DFT results

- Mg2CdTe3 [Cc], I substituting for Te (site 1 of 3), 1 in 18: DFT-PBEsol (remark: doubtful) substitution energy 0.87 eV
- Ti-Ta-Nb-Ru compound Ti$_{3}$Ta$_{2}$NbRu$_{6}$ [P$\bar{3}$m1], W-for-Ta substitution, 1/8 substitution: r2SCAN+rVV10+SOC substitution energy 1.63 eV
- Hf-Nb-Mo compound HfNb$_{2}$Mo$_{3}$ [P4/mmm], Zr-for-Nb substitution, 1/8 substitution: DFT-PBEsol substitution energy 0.46 eV
- Ti2TaPt3 [Imma], Nb substituting for Ti (next to 8 Pt, 2 Ta and 2 Ti), 1 in 12: PET-OMat-S (machine-learned potential) substitution energy 0.53 eV
- In2Ga2Al3N7 [Cm], Ge substituting for Al (site 3 of 3), 1 in 6: r2SCAN+D3(BJ)-ATM substitution energy 4.08 eV
- Zr3TiVGe3 [P-31m], As substituting for Ge, 1 in 12: DFT-PBEsol substitution energy -0.49 eV
- Rh7Ga [Fm-3m], In substituting for Ga, 1 in 4: rev-vdW-DF2 (remark: doubtful: it includes the strain energy of another functional's geometry) substitution energy 0.68 eV
- Ca-Mg-Sc-In compound CaMgScIn [F$\bar{4}$3m], Y-for-Sc substitution, 1/8 substitution: SOGGA (remark: doubtful: it includes the strain energy of another functional's geometry) substitution energy -0.19 eV